Calculated properties

Q: What does r²SCAN with semicore states give for an O atom (bonded to 2 In and 2 Zn at 2.10 to 2.20 Å) in indium zinc oxide (amorphous, 1 In per 3 Zn) (defect-free, quenched sample 5) (remark: such values missed their lab check; a learned potential made the glass)?
A: The ¹⁷O quadrupolar coupling constant C_Q is 3.28 MHz.

Q: What does LAK on r²SCAN geometries give for an O atom (bonded to 2 Ga and 1 Zn at 1.86 to 2.02 Å) in gallium zinc oxide (amorphous, 5 Ga per 1 Zn) (defect-free, quenched sample 5) (remark: such values missed their lab check; a learned potential made the glass; the sign means little, as η is near 1)?
A: The ¹⁷O quadrupolar coupling constant C_Q is -4.13 MHz.

Q: What does r2SCAN give for an O atom (bonded to 4 In; 3.88 Å from the defect) at an O vacancy (charge +2; the missing O was bonded to 3 In and 1 Ga; nearest metals Ga at 2.2 Å, In at 2.3 Å, In at 2.8 Å and Ga at 3.9 Å) in amorphous 10:1:1 indium-gallium-zinc oxide (remark: such values missed their lab check; a learned potential made the glass; includes a lasting rearrangement of the glass)?
A: The ¹⁷O quadrupolar coupling constant C_Q is 2.98 MHz and the electric field gradient asymmetry parameter is 0.52.

Q: What does LAK on r²SCAN geometries give for an O atom (bonded to 3 Ga; 2.56 Å from the defect) at interstitial H (charge -1; as H on metal; nearest metals Ga at 1.5 Å, Ga at 3.0 Å, Ga at 3.0 Å, Ga at 3.2 Å and Ga at 3.3 Å) in indium gallium oxide (amorphous, 1 In per 5 Ga) (remark: such values missed their lab check; a learned potential made the glass; usually not the lowest form at this charge)?
A: The ¹⁷O quadrupolar coupling constant C_Q is 5.10 MHz.